## FeAl₂O₄ spinel
vdW-DF3-opt2 results
E_f: -2.60 eV per atom
expt.: formation enthalpy = -470 kcal/mol, or -2.91 eV/atom (298 K)

## rhombohedral F3 In1 (R3̄c)
r2SCAN0 results
theoretical direct gap E_g^dir: 7.82 eV
expt.: band gap = 8.2 eV